Compound & Symmetry & Case & Method & Result \\
\hline
hexagonal lanthanum oxide & - & complex of lanthanum-site silicon and an oxygen-site vacancy, defect charge +2, S = 1/2, O position (6 × La, d$_{avg}$ = 2.73 Å), ~Cs point symmetry & DD-PBE0 on HSE06 geometries & spin population summed over all La atoms 0.71 electrons; spin population summed over all O atoms 0.29 electrons; spin population summed over all Si atoms 0.00 electrons \\
monoclinic ZrO2 & P21/c & La on Zr's site next to a vacancy of O, charge -2, spin 1/2, on the O site with 3 Zr at a mean 2.09 Å, about C1 symmetry & DD-PBE0 on HSE06 geometries & spin population summed over all La atoms 0.02 electrons; spin population summed over all O atoms 0.31 electrons; spin population summed over all Zr atoms 0.67 electrons \\